formula  case  theory  remark  shift relative to r2SCAN in the migration barrier over 10 Å from the lowest site [eV]
an extra Na atom in amorphous ZrO2  charge +1, mean over cells  RPA on r2SCAN's orbitals  not checked against measurements; a learned potential made the glass; a lower path may be missing; from 1 of 3 cells  -0.06
isolated Al atom dissolved in compacted a-SiO2  q = +1, mean over supercells  RPA on r2SCAN's orbitals  not checked against measurements; the glass is a bond-switching model; from 1 of 2 cells  0.12
an extra Al atom in amorphous Zr2Al2O7  charge +3, mean over cells  RPA on r2SCAN's orbitals  not checked against measurements; a learned potential made the glass; from 1 of 2 cells  -0.05
excess Na atom in borophosphosilicate glass with B/Si = 3/14 and P/Si = 2/14  q = +1, mean over supercells  RPA on r2SCAN's orbitals  not checked against measurements; the glass is a bond-switching model; from 1 of 2 cells  0.02
interstitially incorporated Li in amorphous ZrO2  q = +1, mean over supercells  RPA on r2SCAN's orbitals  not checked against measurements; a learned potential made the glass; from 1 of 3 cells  0.04
an extra Na atom in amorphous SiO2  charge +1, mean over cells  RPA on r2SCAN's orbitals  not checked against measurements; a learned potential made the glass; from 1 of 4 cells  0.00
interstitially incorporated Al in amorphous MgAl2O4  q = +3, mean over supercells  RPA on r2SCAN's orbitals  not checked against measurements; a learned potential made the glass; a lower path may be missing; from 1 of 2 cells  0.05
an extra K atom in fluorosilicate glass (SiOF) with 7% F  charge +1, mean over cells  RPA on r2SCAN's orbitals  not checked against measurements; the glass is a bond-switching model; from 1 of 3 cells  -0.03